DFT results

When an O atom (bonded to 3 In and 1 Zn; 2.70 Å from the defect) at interstitial H (charge +1; as a hydroxyl; nearest metals Zn at 2.4 Å, Zn at 2.5 Å, In at 2.6 Å, In at 2.8 Å and Ga at 3.3 Å) in non-crystalline InGaZnO4 formed by cooling at 3 kelvin per picosecond is calculated with r²SCAN (remark: such values missed their lab check; a learned potential made the glass), the ¹⁷O quadrupole coupling constant (C_Q) is -2.02 MHz and the asymmetry parameter η of the electric field gradient tensor is 0.09.
When an O atom (bonded to 3 Zn; to 4 Zn without the defect; 1.90 Å from the defect) at interstitial H (charge +1; as a hydroxyl; nearest metals Zn at 2.4 Å, Zn at 2.5 Å, Zn at 2.6 Å, Zn at 2.8 Å and Zn at 2.9 Å) in amorphous oxide with a metal composition of In:Ga:Zn = 1:3:6 is calculated with LAK on r2SCAN geometries (remark: such values missed their lab check; a learned potential made the glass; includes a lasting rearrangement of the glass), the ¹⁷O quadrupole coupling constant (C_Q) is 2.70 MHz.
We ran HSE06 on r2SCAN geometries on an O atom (bonded to 2 In and 2 Zn at 2.04 to 2.21 Å) in amorphous oxide with a metal composition of In:Ga:Zn = 2:1:1 (quenched, defect-free, sample ID 6) (remark: such values missed their lab check; a learned potential made the glass; the sign means little, as η is near 1) and found that its ¹⁷O quadrupole coupling constant (C_Q) is -1.40 MHz.